Simulation summary

rev-vdW-DF2 with spin-orbit coupling run on van der Waals stack of two identically oriented H-MoTe2 monolayers arranged as AbA BcB, -2% equibiaxial strain, bottom-up stacking notation, uppercase anions (remark: not checked against measurements) finished: VB edge position at K relative to E_vac on the upper side = -4.880 eV, layer 1 character of the valence-band maximum (bottom layer = 1) = 2 %, layer 2 character of the valence-band maximum (bottom layer = 1) = 98 %, conduction band edge at a fraction 0.61 of the path from Γ to K with respect to the vacuum level above the slab = -4.062 eV, layer-projected weight of the conduction band minimum (CBM) on layer 1 from the bottom = 58 %, layer-projected weight of the conduction band minimum (CBM) on layer 2 from the bottom = 42 %
r2SCAN+rVV10 run on 5-layer stack of GaS in AbbA BccB AbbA BccB AbbA stacking, stacking sequence read from the bottom up, capital letters denote anions (remark: not checked against measurements) finished: VBM at Γ relative to the vacuum level above = -5.914 eV, layer 1 character of the valence-band maximum (bottom layer = 1) = 8 %, layer 2 character of the valence-band maximum (bottom layer = 1) = 25 %, layer 3 character of the valence-band maximum (bottom layer = 1) = 34 %, layer 4 character of the valence-band maximum (bottom layer = 1) = 25 %, layer 5 character of the valence-band maximum (bottom layer = 1) = 8 %
r2SCAN+rVV10 run on multilayer MoS2 (layers: 5, stacking: AbA BcB AbA CaC AbA), stacking sequence read from the bottom up, capital letters denote anions (remark: not checked against measurements) finished: VBM at Γ relative to the vacuum level above = -5.504 eV, layer 1 character of the valence-band maximum (bottom layer = 1) = 10 %, layer 2 character of the valence-band maximum (bottom layer = 1) = 40 %, layer 3 character of the valence-band maximum (bottom layer = 1) = 35 %, layer 4 character of the valence-band maximum (bottom layer = 1) = 13 %, layer 5 character of the valence-band maximum (bottom layer = 1) = 2 %
rev-vdW-DF2 run on an antiparallel bilayer of CdI2-type PbCl2 on InSe in AbbA CbA stacking, sites lettered from the bottom, anions in capitals, strained to a common lattice (remark: not checked against measurements) finished: valence band maximum with respect to the top-surface vacuum level = -5.973 eV, CBM vs. vacuum (top surface) = -4.768 eV
rev-vdW-DF2 run on a 5-layer stack of InSe in AbbA CaaC AbbA CaaC AbbA stacking, sites lettered from the bottom, anions in capitals (remark: not checked against measurements) finished: valence band maximum with respect to the top-surface vacuum level = -5.588 eV, CBM vs. vacuum (top surface) = -5.066 eV
optB86b-vdW run on monolayer PtSe2 on monolayer SnS2 in antiparallel AbC BaC stacking, bottom-up stacking notation, uppercase anions, strained into a commensurate 1×1 cell (remark: not checked against measurements) finished: valence band maximum with respect to the top-surface vacuum level = -5.796 eV, CBM vs. vacuum (top surface) = -5.571 eV
rev-vdW-DF2 run on WS2 monolayer on a polar CuGaP2Se6 monolayer, 2×2/1×1 stacking, polar layer strained to match, polarization pointing toward WS2 on its Cu side (remark: not checked against measurements) finished: valence band maximum with respect to the top-surface vacuum level = -5.666 eV, CBM vs. vacuum (top surface) = -4.715 eV
r2SCAN+rVV10 run on 3-layer stack of MoSi2N4 in AbBcBbA BcCaCcB AbBcBbA stacking, stacking sequence read from the bottom up, capital letters denote anions (remark: not checked against measurements) finished: VBM at Γ relative to the vacuum level above = -5.446 eV, layer 1 character of the valence-band maximum (bottom layer = 1) = 42 %, layer 2 character of the valence-band maximum (bottom layer = 1) = 16 %, layer 3 character of the valence-band maximum (bottom layer = 1) = 42 %, K-point conduction-band minimum (CBM) measured from the upper-surface vacuum level = -3.692 eV, layer-projected weight of the conduction band minimum (CBM) on layer 1 from the bottom = 0.00 %
optB86b-vdW run on AbA CbC-stacked heterobilayer of Janus H-MoSTe (S-Mo-Te from bottom to top) on WSe2, bottom-up stacking notation, uppercase anions, strained into a commensurate 1×1 cell (remark: not checked against measurements) finished: valence band maximum with respect to the top-surface vacuum level = -3.853 eV, CBM vs. vacuum (top surface) = -3.477 eV
rev-vdW-DF2 run on vertical heterostructure of MoS2, WS2 and MoS2 monolayers stacked AbA CaC AbA from the bottom up, bottom-up stacking notation, uppercase anions, strained into a commensurate 1×1 cell (remark: not checked against measurements) finished: valence band maximum with respect to the top-surface vacuum level = -5.545 eV, CBM vs. vacuum (top surface) = -4.432 eV
r2SCAN+rVV10 run on two-dimensional SnTe monolayer with the SnS-type lattice, strained by +2% along armchair and clamped along zigzag, atoms relaxed from a polar structure (remark: not checked against measurements) finished: valence band maximum relative to the vacuum above (at 0.80 of the way from Γ to X) = -4.309 eV, conduction band edge at a fraction 0.83 of the path from Γ to Y with respect to the vacuum level above the slab = -3.311 eV
PBEsol with spin-orbit coupling run on two-dimensional SnSe monolayer with the SnS-type lattice, polar initial guess, then relaxed (remark: not checked against measurements; it has no polar well) finished: E_VBM relative to the top-surface vacuum level, at k = Γ + 0.80(Y − Γ) = -4.152 eV, conduction band edge at a fraction 0.84 of the path from Γ to Y with respect to the vacuum level above the slab = -3.552 eV
r2SCAN+rVV10 run on α-In2Se3-structured bilayer Ga2Se3 with cation coordination 6-4-4-6 and site sequence AcBbA BcCaB from bottom to top, stacking sequence read from the bottom up, capital letters denote anions (remark: not checked against measurements) finished: valence band edge position EV relative to E_vac above the slab (at 0.32 of the path from Γ to M) = -6.370 eV, layer 1 character of the valence-band maximum (bottom layer = 1) = 2 %, layer 2 character of the valence-band maximum (bottom layer = 1) = 98 %, Γ-valley conduction band edge Ec relative to the vacuum level on the upper side = -5.115 eV, layer-projected weight of the conduction band minimum (CBM) on layer 1 from the bottom = 50 %, layer-projected weight of the conduction band minimum (CBM) on layer 2 from the bottom = 50 %
rev-vdW-DF2 run on a bilayer of WSSe (S-W-Se from the bottom) on MoSSe (S-Mo-Se from the bottom) in AbA BaB stacking, sites lettered from the bottom, anions in capitals, strained to a common lattice (remark: not checked against measurements) finished: valence band maximum with respect to the top-surface vacuum level = -4.689 eV, CBM vs. vacuum (top surface) = -3.592 eV
DFT-LDA run on 5-layer stack of WSe2 in AbA CaC AcA CaC AcA stacking, stacking sequence read from the bottom up, capital letters denote anions (remark: not checked against measurements) finished: valence band maximum with respect to the top-surface vacuum level = -5.066 eV, CBM vs. vacuum (top surface) = -4.123 eV
rev-vdW-DF2 run on AbC AbC-stacked parallel SnSe2-on-ZrSe2 heterobilayer, bottom-up stacking notation, uppercase anions, strained into a commensurate 1×1 cell (remark: not checked against measurements) finished: valence band maximum with respect to the top-surface vacuum level = -5.885 eV, CBM vs. vacuum (top surface) = -5.509 eV
DFT-LDA run on AbA CbC-stacked heterobilayer of Janus H-WSTe (S-W-Te from bottom to top) on WSe2, bottom-up stacking notation, uppercase anions, strained into a commensurate 1×1 cell (remark: not checked against measurements) finished: valence band maximum with respect to the top-surface vacuum level = -3.838 eV, CBM vs. vacuum (top surface) = -3.305 eV
HSE06 on r2SCAN+rVV10 geometries run on monolayer In2S3 in the α-In2Se3 structure, ε_biaxial = +4%, optimised from a polar initial guess, 4-coordinated metal side down and 6-coordinated side up (remark: not checked against measurements) finished: VB edge position at K relative to E_vac on the upper side = -7.816 eV, Γ-valley conduction band edge Ec relative to the vacuum level on the upper side = -6.020 eV
optB86b-vdW run on few-layer WS2 (N = 4, stacking order AbA BcB CbC BaB), stacking sequence read from the bottom up, capital letters denote anions (remark: not checked against measurements) finished: valence band maximum with respect to the top-surface vacuum level = -5.412 eV, CBM vs. vacuum (top surface) = -4.266 eV
rev-vdW-DF2 run on single-layer MoSe2 on CaC sites between a lower WSe2 layer on AbA sites and an upper WSe2 layer on AcA sites, bottom-up stacking notation, uppercase anions, strained into a commensurate 1×1 cell (remark: not checked against measurements) finished: valence band maximum with respect to the top-surface vacuum level = -5.184 eV, CBM vs. vacuum (top surface) = -4.116 eV
r2SCAN+rVV10 run on PtSe2 on GaSe (antiparallel heterobilayer, AbbA CbA stacking), bottom-up stacking notation, uppercase anions, strained into a commensurate 1×1 cell (remark: not checked against measurements) finished: E_VBM relative to the top-surface vacuum level, at k = Γ + 0.21(K − Γ) = -5.741 eV, layer 1 character of the valence-band maximum (bottom layer = 1) = 42 %, layer 2 character of the valence-band maximum (bottom layer = 1) = 58 %, CBM energy vs. the upper vacuum level (at 0.48 of Γ→M) = -4.402 eV, layer-projected weight of the conduction band minimum (CBM) on layer 1 from the bottom = 5 %, layer-projected weight of the conduction band minimum (CBM) on layer 2 from the bottom = 95 %
HSE06 on r2SCAN+rVV10 geometries run on an antiparallel bilayer of ZrS2 on GaSe in AbbA BaC stacking, sites lettered from the bottom, anions in capitals, strained to a common lattice (remark: not checked against measurements) finished: E_VBM relative to the top-surface vacuum level, at k = Γ + 0.17(K − Γ) = -6.311 eV, layer 1 character of the valence-band maximum (bottom layer = 1) = 92 %, layer 2 character of the valence-band maximum (bottom layer = 1) = 8 %, conduction band edge at M with respect to the vacuum level above the slab = -5.042 eV, layer-projected weight of the conduction band minimum (CBM) on layer 1 from the bottom = 1 %, layer-projected weight of the conduction band minimum (CBM) on layer 2 from the bottom = 99 %
PBEsol with spin-orbit coupling run on two-dimensional NbOBr2 monolayer with the NbOI2-type lattice, at -2% strain along the halogen-bridged axis with the other axis held, relaxed from a polar start (remark: not checked against measurements) finished: VB edge position at S relative to E_vac on the upper side = -5.635 eV, Y-point conduction-band minimum (CBM) measured from the upper-surface vacuum level = -4.836 eV
rev-vdW-DF2 run on 3-layer stack of WSi2N4 in AbBcBbA BcCaCcB CbBaBbC stacking, stacking sequence read from the bottom up, capital letters denote anions (remark: not checked against measurements) finished: valence band maximum with respect to the top-surface vacuum level = -5.204 eV, CBM vs. vacuum (top surface) = -3.277 eV
optB86b-vdW run on a bilayer of WSSe (S-W-Se from the bottom) on WSSe (Se-W-S from the bottom) in AbA BaB stacking, sites lettered from the bottom, anions in capitals (remark: not checked against measurements) finished: valence band maximum with respect to the top-surface vacuum level = -4.750 eV, CBM vs. vacuum (top surface) = -3.600 eV
rev-vdW-DF2 run on 2L ZrSe2 with antiparallel AbC-AcB stacking order, out-of-plane pressure of 4 GPa, stacking labeled bottom to top, anions in uppercase (remark: not checked against measurements) finished: valence band maximum with respect to the top-surface vacuum level = -5.664 eV, CBM vs. vacuum (top surface) = -5.305 eV
rev-vdW-DF2 run on double-layer α-In2Se3 with an AcBbA lower layer (4-fold side up) and a BcCaB upper layer (4-fold side down), out-of-plane pressure of 8 GPa, stacking labeled bottom to top, anions in uppercase (remark: not checked against measurements; a layer's own planes slip at some shifts, so it may keep its form only by symmetry; the stacking is a saddle in r2SCAN+rVV10 once the layers' own planes may shear) finished: valence band maximum with respect to the top-surface vacuum level = -6.628 eV, CBM vs. vacuum (top surface) = -6.096 eV
DFT-LDA run on 4-layer stack of BN in Ab Ca Ab Ba stacking, stacking sequence read from the bottom up, capital letters denote anions (remark: not checked against measurements) finished: valence band maximum with respect to the top-surface vacuum level = -6.035 eV, CBM vs. vacuum (top surface) = -1.942 eV
rev-vdW-DF2 with spin-orbit coupling run on AbC BcA stacking configuration of parallel bilayer PtSe2, stacking sequence read from the bottom up, capital letters denote anions (remark: not checked against measurements) finished: E_VBM relative to the top-surface vacuum level, at k = Γ + 0.24(K − Γ) = -5.380 eV, layer 1 character of the valence-band maximum (bottom layer = 1) = 50 %, layer 2 character of the valence-band maximum (bottom layer = 1) = 50 %, CBM energy vs. the upper vacuum level (at 0.50 of Γ→M) = -4.743 eV, layer-projected weight of the conduction band minimum (CBM) on layer 1 from the bottom = 50 %, layer-projected weight of the conduction band minimum (CBM) on layer 2 from the bottom = 50 %
DFT (r2SCAN) run on a CuInP2S6-type monolayer of CuInP2S6, at -1% biaxial strain, relaxed from a polar start, dipole pointing up (remark: not checked against measurements) finished: valence band maximum with respect to the top-surface vacuum level = -5.946 eV, CBM vs. vacuum (top surface) = -3.808 eV
rev-vdW-DF2 run on van der Waals heterostructure of monolayer PtSe2 on polar monolayer Ga2S3 (α-In2Se3 structure), 1×1/1×1 interface, polar sheet strained to commensurability, its P toward PtSe2, contact on its CN = 4 side (remark: not checked against measurements) finished: valence band maximum with respect to the top-surface vacuum level = -5.819 eV, CBM vs. vacuum (top surface) = -4.521 eV
optB86b-vdW run on 2L SnSe2 with antiparallel AbC-AcB stacking order, +4% equibiaxial strain, bottom-up stacking notation, uppercase anions (remark: not checked against measurements) finished: valence band maximum with respect to the top-surface vacuum level = -6.103 eV, CBM vs. vacuum (top surface) = -5.613 eV